intermetallic Cu2Au3Zn4 (C2/m)
functional: DFT-r2SCAN
shear modulus: 27.2 GPa
Young's modulus: 76.5 GPa
Poisson ratio: 0.41
theoretical density: 12.4 g/cm³
bulk modulus (K): 135 GPa
Ranganathan–Ostoja-Starzewski anisotropy index: 3.6

lithium zinc iron oxide Li4ZnFeO6 (C2)
functional: r²SCAN+U
electron DOS mass mde: 12 m0
effective density of states at the conduction band edge at 300 K: 1e+21 cm^-3
gap to the next-higher conduction band in the same spin channel: 1.13 eV
hole effective mass: 8.5 m0
valence-band density-of-states effective mass: 12 m0
NV (300 K): 9.9e+20 cm^-3

rubidium neptunium zirconium oxide Rb2Np3ZrO12 (R-3m)
functional: DFT-r2SCAN
dNN(Np–O): 1.98 Å
dNN(Zr–O): 2.09 Å
dNN(Rb–O): 3.37 Å

KH2Br (Pmmn)
functional: r²SCAN + spin-orbit coupling
spin-splitting energy ΔE (VB): 0.00 meV
linear-in-k valence-band spin-splitting parameter: 0.00 eV Å
conduction band spin-splitting energy: 0.00 meV
spin-splitting parameter α of the conduction band: 0.00 eV Å

intermetallic Mg3PdZn2 (P4/mmm)
functional: DFT-r2SCAN
unscreened intraband plasma energy: 7.19 eV
lowest principal unscreened plasma frequency: 6.45 eV
lowest plasmon energy ħω_pl: 12.63 eV
plasmonic FOM (−Re ε/Im ε) at 633 nm: 2.2
opaque-surface solar absorptance α_sol: 18 %
luminous transmittance of a 10 nm thick film: 25 %

cesium lithium cerium bromide CsLiCeBr6 (P-31c)
functional: r²SCAN+rVV10
average volume per atom: 39.0 Å³ per atom

intermetallic GdScZn4 (P6/mmm)
functional: DFT-r2SCAN
3d orbital population per Zn atom (occupied states): 9.9
EF-referenced center of mass of the occupied Zn 3d partial DOS: -7.23 eV

C20H13NO2 (P2_1)
functional: r²SCAN+rVV10
average Bader charge of C: 0.14 e
average Bader charge of H: 0.07 e
average Bader charge of O: -1.20 e
average Bader charge of N: -1.28 e

Ba4ZnTiTa2O12 (P4/mmm)
functional: DFT-r2SCAN
average Bader charge of Ba: 1.59 e
average Bader charge of Zn: 1.39 e
average Bader charge of Ti: 2.35 e
average Bader charge of Ta: 2.94 e
average Bader charge of O: -1.33 e

lanthanum rhodium palladium antimonide La2RhPd4Sb3 (P-4m2)
functional: DFT-r2SCAN
average Bader charge of La: 1.61 e
average Bader charge of Rh: -0.48 e
average Bader charge of Pd: -0.64 e
average Bader charge of Sb: -0.07 e

potassium ruthenium chloride K3RuCl6 (P2_1/c)
functional: r²SCAN+rVV10
avg. Bader vol. (K): 20.9 Å^3
avg. Bader vol. (Ru): 13.5 Å^3
avg. Bader vol. (Cl): 32.2 Å^3

potassium gadolinium fluoride K2GdF6 (P-62m)
functional: DFT-r2SCAN
average volume per atom: 15.2 Å³ per atom

potassium lutetium copper sulfide KLu2CuS4 (Cmcm)
functional: r²SCAN shifted to the HSE06 gap
a-axis refractive index at 589 nm: 2.53
refractive index n along [010] at λ = 589 nm: 2.44
refractive index n in the crystallographic c direction at λ = 589 nm: 2.58

CaRu2CP (Cmcm)
functional: DFT-r2SCAN
main component Vzz of the EFG tensor at Ca: 1.35 ×10²¹ V/m²
asymmetry parameter of the electric field gradient at Ca: 0.01
absolute value of eQV_zz/h at the calcium nucleus: 1.33 MHz
highest ν_NQR(Ca): 0.285 MHz
main component Vzz of the EFG tensor at Ru: -7.47 ×10²¹ V/m²
asymmetry parameter of the electric field gradient at Ru: 0.89

KYbP2O7 (P2_1/c)
functional: DFT-r2SCAN
local magnetic moment on Yb: 0.95 μB

Hf2N (P42/mnm)
functional: DFT-r2SCAN
⟨ε2^inter⟩ (800–2500 nm): 20

scandium hafnium phosphide ScHf4P5 (R-3m)
functional: DFT-r2SCAN
main component Vzz of the EFG tensor at Sc: 0.40 ×10²¹ V/m²
asymmetry parameter of the electric field gradient at Sc: 0.00
absolute value of eQV_zz/h at the scandium nucleus: 2.13 MHz
highest ν_NQR(Sc): 0.457 MHz

C8H6AgF6N4P (Fdd2)
functional: r²SCAN+rVV10
energy separation ΔE to the next valence band: 0.00 eV

zircon-type SmAsO4
functional: DFT-r2SCAN
average Bader charge of Sm: 2.32 e
average Bader charge of As: 2.85 e
average Bader charge of O: -1.29 e

intermetallic YMg3Cu8 (R3m)
functional: DFT-r2SCAN
ρλ figure of merit along the worst transport axis: 16.0 ×10⁻¹⁶ Ω m²

antifluorite Mg2Sn (Fm-3m)
functional: DFT-HSE06
computed electronic band gap: 0.20 eV
expt.: band gap 0.21 eV (antifluorite, 298 K)

silver copper fluoride Ag7CuF12 (P-1)
functional: r²SCAN+U
distance to the convex hull: 26 meV/atom
theoretical density: 6.15 g/cm³

Rb4OSe (Fddd)
functional: r²SCAN+rVV10
ΔHf: -1.13 eV per atom

monoclinic CeS2
functional: DFT-r2SCAN
DOS(EF): 0.029 per eV per atom

Yb2Pd6In13 (C2/m)
functional: DFT-r2SCAN
5d orbital population per Yb atom (occupied states): 2.0
EF-referenced center of mass of the occupied Yb 5d partial DOS: -3.29 eV
4f orbital population per Yb atom (occupied states): 13.8
EF-referenced center of mass of the occupied Yb 4f partial DOS: -0.32 eV
4d orbital population per Pd atom (occupied states): 9.3
EF-referenced center of mass of the occupied Pd 4d partial DOS: -3.42 eV

intermetallic Zr2NbPt (Ama2)
functional: DFT-r2SCAN
avg. Bader vol. (Zr): 15.3 Å^3
avg. Bader vol. (Nb): 18.4 Å^3
avg. Bader vol. (Pt): 27.3 Å^3

K2MnCl4F2 (C2/m)
functional: r²SCAN+U
ΔHf: -2.04 eV per atom

barium actinium sulfide Ba2Ac2S5 (Cmce)
functional: r²SCAN+rVV10
distance to the convex hull: 10 meV/atom
E_coh: 5.58 eV per atom
theoretical density: 5.74 g/cm³
ΔHf (incl. SOC): -2.524 eV per atom

Mn2Co2Ir2GaSi (P-4m2)
functional: DFT-r2SCAN
remark: metallic, and in good metals electrons carry most of the heat
K/G: 2.35
longitudinal sound velocity vL: 5.45 km/s
transverse sound velocity: 2.84 km/s
average acoustic velocity: 3.18 km/s
Debye temperature: 407 K
glass limit of κ_lat: 1.1 W m⁻¹ K⁻¹

Ba2Pd6GaGe (C2/m)
functional: DFT-r2SCAN
unscreened intraband plasma energy: 3.04 eV
lowest principal unscreened plasma frequency: 2.72 eV
lowest plasmon energy ħω_pl: 10.50 eV
opaque-surface solar absorptance α_sol: 48 %
luminous transmittance of a 10 nm thick film: 25 %
energy width ΔE of the hyperbolic window: 0.00 eV

HfAgAuZn (F-43m)
functional: DFT-r2SCAN
bandgap calculated with spin–orbit coupling (SOC): 0.00 eV

strontium yttrium chromium oxide Sr3YCrO6 (R-3c)
functional: r²SCAN+U
main component Vzz of the EFG tensor at Cr: -0.31 ×10²¹ V/m²
asymmetry parameter of the electric field gradient at Cr: 0.00
absolute value of eQV_zz/h at the chromium nucleus: 1.14 MHz
highest ν_NQR(Cr): 0.569 MHz
main component Vzz of the EFG tensor at O: 3.32 ×10²¹ V/m²
asymmetry parameter of the electric field gradient at O: 0.41